First-principles data

[HSE06] silicon (Si), complex formed by substitutional B and the Si self-interstitial, charge 0, spin 1/2, about Cs symmetry, nucleus: Si with 4 Si at 2.32 to 2.38 Å, 4.58 Å from the atom with the most spin (remark: this charge is never the stable one; rough, as it's sensitive to the k-mesh; the isotropic part lacks core polarization): ²⁹Si HFC A_xx (principal value of smallest magnitude) = -0.17 MHz, median-magnitude eigenvalue of A(²⁹Si) = -1.15 MHz, silicon-29 hyperfine interaction along the principal axis of strongest coupling = -9.23 MHz
[HSE06] 4H-silicon carbide, complex formed by a vacant Si site and F at an interstitial site, 4H polytype, charge 0, spin 3/2, on the hexagonal site of Si, about Cs symmetry, nucleus: Si with 4 C at 1.84 to 1.89 Å, 1.84 Å from the atom with the most spin, mean of 5 alike (remark: a state with opposed spins is lower; not HSE06's ground state; the isotropic part lacks core polarization): ²⁹Si HFC A_xx (principal value of smallest magnitude) = 11.2 MHz, median-magnitude eigenvalue of A(²⁹Si) = 11.3 MHz, silicon-29 hyperfine interaction along the principal axis of strongest coupling = 11.7 MHz
[HSE06] α-quartz silica, complex formed by C at the O position and Ge at the Si position, charge 0, spin 1, about C1 symmetry, nucleus: Si with 3 O at 1.60 to 1.62 Å and 1 C at 1.79 Å, 1.79 Å from the atom with the most spin (remark: the isotropic part lacks core polarization): ²⁹Si HFC A_xx (principal value of smallest magnitude) = 20.2 MHz, median-magnitude eigenvalue of A(²⁹Si) = 23.8 MHz, silicon-29 hyperfine interaction along the principal axis of strongest coupling = 27.1 MHz